Relaxed structures from a DFT study of these cases:
- a Si vacancy with added 2 H near the interface of pseudomorphic Si0.5Ge0.5 on Si(001)
- a Si vacancy near the interface of pseudomorphic Si0.5Ge0.5 on Si(001)

They can include metastable forms and reference structures, such as a clean host or a free molecule. Learned potentials proposed many of the starting structures, and made any amorphous part.

A periodic cell (Ge60H2Si179), relaxed in r2SCAN:
241
Lattice="12.174 0 0 0 12.174 0 0 0 33.1968" pbc="T T T"
Ge 7.922 0.608 0.693
Si 11.601 1.831 0.677
Si 3.054 3.035 0.732
Si 6.684 4.279 0.677
Ge 10.357 5.484 0.671
Ge 1.845 6.684 0.719
Si 5.477 7.977 0.694
Ge 9.131 9.175 0.705
Ge 0.643 10.327 0.701
Si 4.28 11.586 0.727
Ge 0.032 0.031 2.114
Si 3.658 1.216 2.114
Ge 7.257 2.461 2.111
Ge 11.003 3.637 2.103
Si 2.42 4.826 2.115
Ge 6.08 6.118 2.059
Ge 9.792 7.326 2.133
Si 1.236 8.508 2.126
Si 4.899 9.772 2.1
Si 8.488 10.971 2.129
Si 1.869 0.616 3.518
Si 5.45 1.795 3.519
Ge 9.133 3.045 3.523
Si 0.632 4.261 3.523
Ge 4.235 5.479 3.504
Ge 7.906 6.732 3.53
Si 11.643 7.883 3.52
Ge 3.064 9.151 3.513
Si 6.689 10.365 3.513
Ge 10.326 11.559 3.51
Ge 1.225 2.427 4.945
Ge 4.862 3.618 4.945
Si 0.026 6.065 4.892
Si 3.648 7.304 4.906
Si 7.286 8.561 4.9
Ge 10.992 9.699 4.908
Si 2.465 11.001 4.909
Si 6.08 12.171 4.902
Ge 9.726 1.21 4.991
Ge 8.499 4.871 4.966
Si 7.851 0.609 6.326
Ge 1.845 6.652 6.317
Ge 5.475 7.897 6.294
Ge 9.122 9.081 6.324
Ge 0.643 10.406 6.338
Si 4.266 11.589 6.28
Si 11.577 1.807 6.375
Si 3.037 3.048 6.367
Si 6.686 4.214 6.354
Ge 10.396 5.469 6.35
Ge 3.652 1.204 7.746
Si 7.26 2.404 7.715
Si 10.99 3.613 7.728
Ge 1.196 8.508 7.746
Ge 4.845 9.767 7.703
Ge 8.544 10.976 7.721
Si 0.002 0.025 7.783
Si 2.46 4.838 7.752
Ge 6.079 6.041 7.756
Si 9.716 7.266 7.76
Si 5.483 1.847 9.143
Ge 9.125 2.999 9.077
Si 7.919 6.675 9.127
Ge 6.695 10.351 9.148
Si 10.374 11.53 9.139
Si 1.814 0.599 9.16
Ge 0.627 4.218 9.162
Si 4.244 5.426 9.155
Ge 11.518 7.877 9.19
Ge 3.029 9.137 9.183
Ge 9.724 1.161 10.547
Si 4.834 3.617 10.537
Ge 8.509 4.846 10.521
Si 2.392 10.98 10.543
Ge 6.1 0.041 10.573
Si 1.258 2.388 10.575
Si 0.02 6.043 10.575
Ge 3.652 7.244 10.582
Ge 7.305 8.478 10.563
Si 10.904 9.733 10.553
Ge 0.569 10.344 11.939
Si 7.926 0.59 12.007
Ge 11.587 1.779 11.966
Si 3.054 3.008 11.954
Ge 6.667 4.189 11.96
Ge 10.357 5.443 11.966
Si 1.811 6.611 11.966
Si 5.484 7.859 11.967
Si 9.115 9.157 11.958
Ge 4.211 11.578 11.952
Si 2.423 4.804 13.342
Ge 1.2 8.461 13.335
Ge 4.88 9.701 13.339
Si 3.65 1.224 13.365
Si 7.324 2.384 13.386
Ge 10.93 3.591 13.441
Ge 6.053 6.049 13.406
Ge 9.682 7.309 13.36
Si 8.544 10.951 13.359
Si 12.128 12.131 13.389
Ge 1.803 0.597 14.725
Si 0.631 4.232 14.747
Ge 5.489 1.785 14.799
Si 9.07 2.973 14.832
Si 4.201 5.401 14.765
Si 7.904 6.627 14.787
Ge 11.525 7.92 14.803
Ge 3.047 9.053 14.779
Ge 6.724 10.344 14.776
Si 10.327 11.527 14.775
Si 3.63 7.197 16.148
Ge 1.2 2.433 16.19
Si 4.859 3.637 16.173
Si 8.509 4.819 16.161
Ge 0.013 6.032 16.166
Ge 7.314 8.457 16.191
Si 10.915 9.756 16.194
Ge 2.401 10.932 16.173
Si 6.086 12.124 16.233
Ge 9.653 1.105 16.267
Si 6.694 4.218 17.535
Si 10.342 5.394 17.527
Si 5.426 7.821 17.502
Si 4.236 11.56 17.542
Si 11.536 1.787 17.582
Si 3.064 3.034 17.565
Si 1.837 6.674 17.562
Si 9.145 9.082 17.602
Si 0.555 10.332 17.561
Si 7.826 0.391 17.763
Si 4.727 9.648 18.792
Si 3.652 1.209 18.929
Si 7.295 2.387 18.926
Si 10.953 3.618 18.927
Si 2.449 4.86 18.924
Si 6.101 6.056 18.906
Si 9.785 7.224 18.873
Si 1.182 8.504 18.899
Si 12.155 12.151 18.933
Si 8.463 10.655 19.211
H 5.902 9.964 19.633
Si 7.946 6.717 20.229
Si 1.814 0.619 20.28
Si 5.45 1.902 20.295
Si 9.12 3.042 20.279
Si 0.613 4.262 20.271
Si 4.267 5.513 20.274
Si 11.561 7.895 20.272
Si 2.984 9.141 20.256
Si 10.343 11.534 20.32
H 6.448 11.213 20.881
Si 7.518 8.747 21.344
Si 9.746 1.226 21.646
Si 1.227 2.452 21.64
Si 8.543 4.898 21.622
Si 0.041 6.098 21.634
Si 3.697 7.364 21.608
Si 2.464 10.987 21.631
Si 6.061 0.176 21.744
Si 4.867 3.718 21.653
Si 11.04 9.743 21.661
Si 5.612 8.1 22.792
Si 7.939 0.68 23.041
Si 11.576 1.849 22.997
Si 3.047 3.084 23.001
Si 6.718 4.322 22.987
Si 10.375 5.505 22.984
Si 1.875 6.734 22.985
Si 9.177 9.173 22.958
Si 0.668 10.373 23.012
Si 4.25 11.629 23.026
Si 6.141 6.227 24.247
Si 9.764 7.34 24.334
Si 4.918 9.781 24.309
Si 8.546 10.986 24.345
Si 0.02 0.027 24.358
Si 3.647 1.274 24.377
Si 7.33 2.509 24.378
Si 10.978 3.684 24.355
Si 2.459 4.915 24.354
Si 1.259 8.545 24.36
Si 1.832 0.652 25.729
Si 5.497 1.872 25.714
Si 9.158 3.092 25.731
Si 0.63 4.304 25.713
Si 4.317 5.561 25.651
Si 7.935 6.745 25.689
Si 11.589 7.95 25.704
Si 3.096 9.157 25.691
Si 6.72 10.384 25.702
Si 10.365 11.594 25.714
Si 4.903 3.722 27.041
Si 6.108 0.036 27.064
Si 9.759 1.249 27.077
Si 1.232 2.481 27.081
Si 8.538 4.919 27.072
Si 0.015 6.127 27.074
Si 3.682 7.338 27.06
Si 7.326 8.558 27.066
Si 10.977 9.77 27.074
Si 2.468 10.985 27.054
Si 7.928 0.637 28.432
Si 11.585 1.86 28.439
Si 3.075 3.098 28.413
Si 6.717 4.293 28.432
Si 10.364 5.517 28.437
Si 1.851 6.731 28.425
Si 5.502 7.936 28.426
Si 9.147 9.161 28.435
Si 0.641 10.377 28.42
Si 4.283 11.597 28.424
Si 0.034 0.028 29.788
Si 3.673 1.257 29.776
Si 7.314 2.458 29.796
Si 10.97 3.682 29.797
Si 2.457 4.906 29.791
Si 6.098 6.111 29.795
Si 9.747 7.333 29.8
Si 1.24 8.557 29.788
Si 4.888 9.762 29.78
Si 8.537 10.987 29.796
Si 0.635 4.278 31.15
Si 11.582 7.941 31.143
Si 6.703 10.369 31.149
Si 10.377 11.593 31.143
Si 1.86 0.634 31.156
Si 5.483 1.851 31.16
Si 9.144 3.06 31.155
Si 4.276 5.503 31.167
Si 7.916 6.717 31.16
Si 3.069 9.155 31.151
Si 6.069 0.01 32.511
Si 9.78 1.238 32.514
Si 1.248 2.454 32.526
Si 4.858 3.666 32.535
Si 8.497 4.873 32.507
Si 0.019 6.11 32.486
Si 3.681 7.338 32.521
Si 7.291 8.542 32.514
Si 10.971 9.765 32.497
Si 2.488 10.98 32.52

A periodic cell (Ge60H2Si179, charge +1, net moment 1 μB), relaxed in r2SCAN:
241
Lattice="12.174 0 0 0 12.174 0 0 0 33.1968" pbc="T T T"
Ge 7.916 0.613 0.697
Si 11.596 1.837 0.68
Si 3.049 3.041 0.738
Si 6.678 4.283 0.682
Ge 10.351 5.489 0.674
Ge 1.84 6.69 0.723
Si 5.47 7.983 0.698
Ge 9.124 9.18 0.709
Ge 0.637 10.333 0.704
Si 4.274 11.591 0.732
Ge 0.025 0.038 2.119
Si 3.651 1.223 2.12
Ge 7.249 2.467 2.117
Ge 10.996 3.645 2.109
Si 2.413 4.834 2.12
Ge 6.072 6.124 2.064
Ge 9.784 7.332 2.139
Si 1.227 8.515 2.131
Si 4.891 9.778 2.106
Si 8.479 10.977 2.135
Si 1.863 0.62 3.522
Si 5.445 1.798 3.524
Ge 9.129 3.048 3.525
Si 0.628 4.265 3.529
Ge 4.23 5.483 3.509
Ge 7.901 6.734 3.533
Si 11.636 7.887 3.523
Ge 3.057 9.155 3.517
Si 6.682 10.368 3.517
Ge 10.32 11.564 3.511
Si 6.073 0.002 4.91
Si 0.019 6.071 4.899
Si 3.64 7.31 4.913
Si 7.278 8.566 4.908
Ge 10.983 9.706 4.914
Si 2.457 11.006 4.916
Ge 9.72 1.217 4.999
Ge 1.218 2.432 4.952
Ge 4.856 3.624 4.952
Ge 8.492 4.876 4.975
Si 7.847 0.611 6.331
Ge 1.841 6.654 6.324
Ge 5.469 7.898 6.299
Ge 9.117 9.082 6.328
Ge 0.637 10.406 6.342
Si 4.26 11.591 6.285
Si 11.573 1.808 6.38
Si 3.033 3.049 6.372
Si 6.682 4.215 6.359
Ge 10.392 5.47 6.355
Si 7.256 2.408 7.726
Si 10.985 3.616 7.739
Ge 4.837 9.771 7.713
Ge 8.536 10.98 7.731
Si 12.17 0.026 7.792
Ge 3.647 1.207 7.756
Si 2.455 4.841 7.762
Ge 6.072 6.045 7.765
Si 9.708 7.269 7.769
Ge 1.189 8.511 7.755
Ge 9.123 2.998 9.085
Si 7.915 6.673 9.135
Si 10.37 11.53 9.144
Si 1.81 0.598 9.166
Si 5.48 1.845 9.15
Ge 0.625 4.217 9.171
Si 4.241 5.424 9.163
Ge 11.515 7.876 9.198
Ge 3.024 9.134 9.191
Ge 6.69 10.348 9.155
Si 4.831 3.617 10.549
Ge 8.506 4.847 10.534
Ge 6.094 0.041 10.584
Ge 9.72 1.163 10.559
Si 1.254 2.388 10.586
Si 0.016 6.044 10.586
Ge 3.647 7.244 10.594
Ge 7.299 8.478 10.575
Si 10.898 9.734 10.563
Si 2.386 10.98 10.553
Ge 0.565 10.341 11.947
Si 7.923 0.586 12.015
Ge 11.585 1.775 11.975
Si 3.053 3.004 11.962
Ge 6.665 4.187 11.97
Ge 10.357 5.439 11.977
Si 1.809 6.608 11.976
Si 5.482 7.855 11.977
Si 9.112 9.152 11.968
Ge 4.207 11.573 11.961
Ge 1.196 8.46 13.348
Si 3.647 1.223 13.377
Si 7.321 2.382 13.398
Si 2.42 4.802 13.354
Ge 6.05 6.047 13.418
Ge 9.679 7.307 13.373
Ge 4.875 9.699 13.352
Si 8.539 10.948 13.371
Si 12.124 12.129 13.402
Ge 10.927 3.588 13.454
Ge 1.802 0.593 14.735
Ge 5.488 1.781 14.809
Si 9.069 2.967 14.843
Si 0.63 4.228 14.757
Si 4.199 5.397 14.776
Si 7.902 6.623 14.799
Ge 11.524 7.915 14.814
Ge 3.044 9.05 14.791
Ge 6.722 10.34 14.788
Si 10.324 11.523 14.785
Ge 1.198 2.43 16.203
Si 4.857 3.635 16.184
Si 8.507 4.816 16.173
Ge 0.011 6.028 16.178
Si 3.627 7.194 16.159
Ge 7.311 8.455 16.203
Si 10.91 9.753 16.206
Ge 2.396 10.93 16.185
Si 6.083 12.122 16.245
Ge 9.649 1.101 16.281
Si 6.693 4.214 17.546
Si 10.341 5.39 17.537
Si 5.424 7.819 17.513
Si 11.534 1.783 17.593
Si 3.064 3.031 17.576
Si 1.836 6.671 17.573
Si 9.143 9.078 17.613
Si 0.552 10.329 17.571
Si 4.232 11.557 17.55
Si 7.824 0.385 17.777
Si 4.727 9.648 18.801
Si 3.65 1.206 18.939
Si 7.294 2.384 18.936
Si 10.952 3.615 18.938
Si 2.448 4.858 18.935
Si 6.1 6.054 18.916
Si 9.785 7.222 18.883
Si 1.182 8.502 18.909
Si 12.152 12.149 18.944
Si 8.459 10.648 19.228
H 5.908 9.97 19.633
Si 7.946 6.717 20.238
Si 1.812 0.618 20.29
Si 5.449 1.899 20.305
Si 9.119 3.041 20.289
Si 0.612 4.261 20.281
Si 4.267 5.512 20.284
Si 11.562 7.895 20.283
Si 2.985 9.141 20.266
Si 10.341 11.533 20.331
H 6.443 11.205 20.896
Si 7.518 8.747 21.353
Si 1.226 2.451 21.649
Si 8.541 4.898 21.631
Si 0.04 6.098 21.643
Si 3.695 7.364 21.617
Si 2.462 10.987 21.64
Si 9.745 1.226 21.656
Si 4.866 3.716 21.662
Si 11.039 9.744 21.671
Si 6.06 0.174 21.754
Si 5.611 8.104 22.8
Si 11.574 1.85 23.006
Si 3.046 3.086 23.011
Si 6.716 4.324 22.996
Si 10.373 5.507 22.993
Si 1.874 6.736 22.995
Si 9.176 9.176 22.968
Si 0.667 10.375 23.022
Si 4.247 11.633 23.037
Si 7.937 0.683 23.051
Si 6.138 6.23 24.254
Si 9.76 7.342 24.342
Si 4.915 9.784 24.317
Si 0.017 0.029 24.367
Si 3.644 1.276 24.386
Si 7.327 2.512 24.388
Si 10.975 3.686 24.363
Si 2.456 4.918 24.362
Si 1.256 8.547 24.368
Si 8.543 10.989 24.353
Si 1.829 0.656 25.738
Si 5.494 1.877 25.722
Si 9.156 3.097 25.74
Si 0.627 4.308 25.721
Si 4.315 5.566 25.658
Si 7.932 6.749 25.697
Si 11.586 7.954 25.712
Si 3.094 9.162 25.699
Si 6.718 10.388 25.71
Si 10.362 11.598 25.722
Si 4.899 3.726 27.048
Si 6.103 0.04 27.071
Si 9.755 1.254 27.084
Si 1.227 2.485 27.088
Si 8.534 4.924 27.08
Si 0.01 6.131 27.081
Si 3.678 7.342 27.068
Si 7.321 8.562 27.073
Si 10.973 9.774 27.081
Si 2.464 10.989 27.062
Si 7.924 0.643 28.439
Si 11.581 1.865 28.446
Si 3.071 3.104 28.42
Si 6.713 4.299 28.439
Si 10.36 5.522 28.444
Si 1.847 6.737 28.431
Si 5.498 7.942 28.433
Si 9.143 9.166 28.442
Si 0.637 10.383 28.427
Si 4.279 11.602 28.431
Si 0.028 0.034 29.795
Si 3.668 1.263 29.782
Si 7.308 2.464 29.802
Si 10.964 3.688 29.804
Si 2.451 4.912 29.797
Si 6.092 6.117 29.801
Si 9.741 7.339 29.806
Si 1.234 8.562 29.795
Si 4.882 9.768 29.786
Si 8.531 10.993 29.803
Si 11.576 7.948 31.148
Si 10.371 11.599 31.148
Si 1.855 0.64 31.162
Si 5.478 1.857 31.165
Si 9.139 3.066 31.16
Si 0.631 4.284 31.155
Si 4.271 5.509 31.172
Si 7.911 6.723 31.165
Si 3.063 9.161 31.157
Si 6.697 10.376 31.155
Si 6.062 0.016 32.517
Si 9.773 1.246 32.52
Si 1.242 2.461 32.532
Si 4.851 3.673 32.541
Si 8.49 4.879 32.512
Si 0.013 6.117 32.491
Si 3.674 7.344 32.526
Si 7.283 8.548 32.519
Si 10.964 9.772 32.502
Si 2.482 10.987 32.526

A periodic cell (Ge60H2Si179, charge +1, net moment 1 μB), relaxed in r2SCAN:
241
Lattice="12.174 0 0 0 12.174 0 0 0 33.1968" pbc="T T T"
Ge 7.917 0.603 0.693
Si 11.596 1.827 0.678
Si 3.05 3.031 0.734
Si 6.678 4.273 0.676
Ge 10.349 5.48 0.67
Ge 1.838 6.681 0.719
Si 5.47 7.973 0.693
Ge 9.123 9.171 0.705
Ge 0.636 10.321 0.703
Si 4.275 11.581 0.729
Ge 0.03 0.03 2.115
Si 3.657 1.215 2.114
Ge 7.253 2.459 2.111
Ge 10.999 3.636 2.102
Si 2.416 4.825 2.114
Ge 6.076 6.115 2.057
Ge 9.787 7.323 2.133
Si 1.23 8.505 2.128
Si 4.896 9.769 2.101
Si 8.485 10.968 2.13
Si 1.868 0.618 3.514
Si 5.449 1.796 3.517
Ge 9.13 3.046 3.518
Si 0.628 4.263 3.519
Ge 4.231 5.48 3.499
Ge 7.9 6.731 3.524
Si 11.636 7.884 3.517
Ge 3.06 9.153 3.508
Si 6.687 10.366 3.511
Ge 10.323 11.563 3.505
Si 6.083 0.001 4.901
Ge 1.225 2.431 4.941
Ge 4.862 3.622 4.942
Si 0.021 6.068 4.89
Si 3.645 7.308 4.903
Si 7.285 8.564 4.899
Ge 10.992 9.704 4.907
Si 2.468 11.005 4.907
Ge 9.727 1.216 4.99
Ge 8.495 4.874 4.964
Si 7.853 0.618 6.323
Si 6.684 4.22 6.349
Ge 10.391 5.476 6.343
Ge 1.842 6.659 6.309
Ge 5.472 7.903 6.287
Ge 9.121 9.089 6.317
Ge 0.645 10.415 6.328
Si 4.269 11.596 6.275
Si 11.579 1.815 6.369
Si 3.038 3.055 6.36
Ge 3.658 1.214 7.742
Si 7.263 2.414 7.715
Si 10.99 3.623 7.723
Si 2.459 4.847 7.745
Ge 1.199 8.519 7.737
Ge 4.85 9.776 7.701
Ge 8.548 10.986 7.72
Si 0.009 0.035 7.778
Ge 6.077 6.05 7.751
Si 9.715 7.276 7.755
Si 5.486 1.858 9.14
Ge 9.129 3.012 9.073
Si 4.243 5.435 9.145
Si 7.917 6.687 9.118
Ge 6.699 10.363 9.142
Si 10.381 11.545 9.131
Si 1.82 0.613 9.151
Ge 0.627 4.231 9.152
Ge 11.522 7.895 9.174
Ge 3.032 9.146 9.172
Ge 9.735 1.177 10.544
Si 4.833 3.632 10.531
Ge 8.511 4.863 10.514
Si 10.912 9.748 10.545
Si 2.402 10.993 10.533
Ge 6.107 0.056 10.571
Si 1.261 2.404 10.564
Si 0.027 6.066 10.558
Ge 3.655 7.256 10.575
Ge 7.309 8.491 10.56
Si 3.05 3.028 11.945
Ge 6.667 4.209 11.948
Ge 10.368 5.474 11.942
Si 9.123 9.173 11.946
Ge 0.58 10.358 11.926
Ge 4.215 11.593 11.944
Si 7.934 0.61 11.999
Ge 11.598 1.796 11.96
Si 1.818 6.624 11.954
Si 5.487 7.872 11.957
Si 2.425 4.824 13.341
Ge 1.213 8.477 13.324
Ge 4.883 9.716 13.33
Si 8.556 10.969 13.347
Si 3.65 1.245 13.351
Si 7.331 2.411 13.371
Ge 10.951 3.633 13.411
Ge 6.055 6.065 13.398
Ge 9.69 7.329 13.352
Si 12.151 12.145 13.38
Ge 1.819 0.607 14.729
Si 0.636 4.255 14.748
Ge 5.486 1.816 14.772
Si 9.091 3.04 14.783
Si 4.206 5.418 14.76
Si 7.908 6.65 14.773
Ge 11.541 7.93 14.788
Ge 3.055 9.067 14.775
Ge 6.731 10.365 14.756
Si 10.345 11.544 14.755
Si 3.631 7.21 16.145
Ge 9.713 1.19 16.177
Ge 1.219 2.452 16.186
Si 4.865 3.656 16.166
Si 8.513 4.852 16.156
Ge 0.009 6.052 16.176
Ge 7.307 8.477 16.17
Si 10.94 9.771 16.176
Ge 2.429 10.944 16.182
Si 6.085 12.158 16.188
Si 6.695 4.251 17.527
Si 10.329 5.435 17.542
Si 5.429 7.835 17.498
Si 7.865 0.549 17.608
Si 11.551 1.816 17.574
Si 3.079 3.043 17.565
Si 1.844 6.683 17.566
Si 9.148 9.1 17.561
Si 0.572 10.343 17.564
Si 4.274 11.566 17.551
Si 4.789 9.659 18.811
Si 0.007 0.002 18.925
Si 3.674 1.215 18.924
Si 7.305 2.433 18.911
Si 10.953 3.641 18.925
Si 2.45 4.863 18.926
Si 6.088 6.069 18.904
Si 9.764 7.272 18.899
Si 1.207 8.514 18.908
Si 8.607 10.912 18.917
H 6.015 9.928 19.608
Si 7.927 6.694 20.248
Si 1.838 0.62 20.278
Si 5.481 1.869 20.287
Si 9.13 3.039 20.279
Si 0.615 4.26 20.275
Si 4.27 5.492 20.283
Si 11.572 7.9 20.276
Si 3.027 9.136 20.269
Si 10.357 11.564 20.307
H 6.549 11.154 20.894
Si 1.229 2.444 21.64
Si 8.534 4.876 21.631
Si 0.021 6.088 21.639
Si 3.668 7.326 21.627
Si 7.396 8.506 21.617
Si 10.99 9.736 21.642
Si 2.457 10.973 21.633
Si 6.092 0.121 21.725
Si 9.745 1.228 21.652
Si 4.875 3.683 21.652
Si 5.516 7.974 22.945
Si 7.939 0.662 23.048
Si 11.577 1.84 23
Si 3.05 3.062 23.003
Si 6.71 4.291 23.001
Si 10.36 5.493 22.994
Si 1.848 6.711 22.998
Si 9.161 9.153 22.999
Si 0.636 10.36 22.999
Si 4.262 11.594 23.016
Si 6.106 6.135 24.336
Si 4.891 9.761 24.349
Si 0.012 0.012 24.359
Si 3.653 1.243 24.371
Si 7.325 2.483 24.389
Si 10.969 3.67 24.361
Si 2.448 4.889 24.362
Si 9.76 7.319 24.362
Si 1.236 8.535 24.359
Si 8.535 10.975 24.365
Si 1.831 0.63 25.725
Si 5.489 1.849 25.722
Si 9.153 3.074 25.739
Si 0.62 4.283 25.721
Si 4.281 5.506 25.707
Si 7.927 6.719 25.715
Si 11.585 7.93 25.724
Si 3.065 9.145 25.712
Si 6.709 10.364 25.72
Si 10.361 11.579 25.723
Si 6.097 0.017 27.076
Si 9.752 1.233 27.085
Si 1.225 2.457 27.083
Si 4.884 3.677 27.076
Si 8.535 4.896 27.089
Si 0.013 6.105 27.087
Si 3.664 7.32 27.075
Si 7.316 8.538 27.08
Si 10.969 9.754 27.084
Si 2.45 10.972 27.07
Si 7.921 0.623 28.439
Si 11.579 1.844 28.445
Si 3.057 3.067 28.436
Si 6.707 4.274 28.443
Si 10.36 5.5 28.448
Si 1.841 6.715 28.443
Si 5.488 7.922 28.435
Si 9.139 9.147 28.444
Si 0.627 10.366 28.435
Si 4.271 11.581 28.434
Si 0.023 0.017 29.799
Si 3.661 1.234 29.793
Si 7.308 2.443 29.805
Si 10.967 3.666 29.805
Si 2.449 4.888 29.802
Si 6.089 6.096 29.8
Si 9.74 7.32 29.806
Si 1.229 8.544 29.799
Si 4.878 9.748 29.787
Si 8.528 10.975 29.803
Si 10.367 11.585 31.149
Si 1.848 0.619 31.169
Si 5.475 1.839 31.166
Si 9.139 3.049 31.159
Si 0.628 4.267 31.158
Si 4.269 5.491 31.173
Si 7.908 6.708 31.161
Si 11.572 7.932 31.15
Si 3.06 9.145 31.158
Si 6.694 10.36 31.153
Si 6.064 0.001 32.515
Si 9.774 1.231 32.519
Si 1.244 2.445 32.532
Si 4.852 3.657 32.539
Si 8.491 4.864 32.507
Si 0.012 6.101 32.49
Si 3.674 7.329 32.524
Si 7.284 8.533 32.516
Si 10.964 9.758 32.502
Si 2.481 10.969 32.529
